With PET-OMat-S (machine-learned potential), we obtain for a body-centered cubic Mo(001) slab (film thickness 7.8 Å) a surface energy of 3.23 J/m². In experiments on Mo (bcc, Im-3m), the mean surface energy is 2.2 J/m².
Calculations on the (010) face of orthorhombic hafnium titanium nitride (HfTiN) (No. 65) (film thickness 11.3 Å) with DFT (PBE) yield a density of states within about 0.2 eV of the Fermi level of 0.848 states/eV per atom.